With r²SCAN+D3(BJ)-ATM, we obtain for RhTa$_5$ in Cmmm (under uniaxial strain of +3% in the [100] direction, other dimensions fixed) an energy relative to the unstrained cell of 13.89 meV/atom and a uniaxial stress, positive in tension of 8.496 GPa.
With rigid-ion Morse (force field), we obtain for ordered Mg$_{0.2}$Zn$_{0.8}$O in Immm (+2% (001) biaxial strain, out-of-plane dimension fixed) an energy relative to the unstrained cell of 9.539 meV/atom and a mean in-plane stress, positive in tension of 7.939 GPa.
With SevenNet-0 (machine-learned potential), we obtain for ordered IrSnSe$_{0.5}$S$_{0.5}$ in Pc (under biaxial strain of -1.2% in the (010) plane) an energy relative to the unstrained cell of 2.349 meV/atom and a mean in-plane stress, positive in tension of -1.607 GPa.
Calculations on O$_8$Pd$_4$Sr in R-3m (under biaxial strain of -3% in the (0001) plane) with r2SCAN yield an energy relative to the unstrained cell of 18.55 meV/atom and a mean in-plane stress, positive in tension of -6.655 GPa.
With CHGNet 0.3.0 (machine-learned potential), we obtain for Pt$_2$SnU$_2$ in P4/mbm (under +3% shear between [100] and [001]) an energy relative to the unstrained cell of 0.645 meV/atom and a shear stress of 0.229 GPa.
Calculations on Mg$_3$Pb$_3$SSe$_5$ in P3m1 (under +4.5% shear between [0001] and [1-100]) with PBEsol yield an energy relative to the unstrained cell of 6.488 meV/atom and a shear stress of 1.952 GPa.
With r²SCAN+SOC, we obtain for lanthanum oxyorthosilicate (La$_2$SiO$_5$) in C2/c (under biaxial strain of -3% in the (001) plane) an energy relative to the unstrained cell of 10.47 meV/atom and a mean in-plane stress, positive in tension of -3.241 GPa.
Calculations on LaBiO4 in C2/c (+0.5% uniaxial strain along [010]) with MACE-MPA-0 (machine-learned potential) yield an energy relative to the unstrained cell of 0.133 meV/atom and a uniaxial stress, positive in tension of 0.543 GPa.